crystal  space group  case  theory  remark  result
BaGe2Sn3  P6/mmm, hexagonal  -  GGA-PBEsol  -  lowest optical-branch frequency at the BZ center (negative for an imaginary mode) 24.62 cm-1
Be5NbO6  C2/m  -  HSE  doubtful: a missing or small moment may come from starting with too little spin, or none  density of states within about 0.4 eV of the Fermi energy 0.215 states/eV per atom
MgZnHfTiN4  P2/m  -  GGA-PBEsol  doubtful  ⟨ε_∞⟩ 10.92; n_avg (long-wavelength limit, mean over directions) 3.304
Rb2SnCd2Te4  C2/m, monoclinic  -  DSH  -  calculated min. direct gap 2.122 eV
Pd3FeZn2  P4/mmm  on the lattice of Pd3FeCu2  r²SCAN  without LO-TO splitting  top zone-centre optical mode 233 cm-1
Li2Ga2SeS3  C2, monoclinic  -  GGA-PBEsol  -  V/N 20 Å³ per atom
CaNbNO2  P4mm, tetragonal  -  HSE  -  mass density 4.354 g/cc; ⟨d_NN⟩ 1.996 angstrom; a-axis length 3.813 angstrom; unit-cell parameter c 4.696 angstrom; average distance from the Ca site to its 12 nearest neighbors 2.887 angstrom
CoIrPt4  C2/m, monoclinic  -  r²SCAN  -  V/N 15 Å³ per atom
SrAg2PbCl6  R-3, rhombohedral  -  GW (G0W0@PBE)  -  calculated energy band gap 4.9 eV
LaAgAu2  I4/mmm, tetragonal  on the lattice of LaRhAu2  r²SCAN  -  ⟨d_NN⟩ 2.851 angstrom; average distance from the Ag site to its 12 nearest neighbors 3.058 angstrom
PtNi2Si4  R-3m, rhombohedral  at 3 GPa  optB88-vdW  -  density of states within about 0.2 eV of the Fermi energy 0.280 states/eV per atom
Ti2CuAl3  P2/m  -  SevenNet-l3i5 (machine-learned potential)  -  V/N 15 Å³ per atom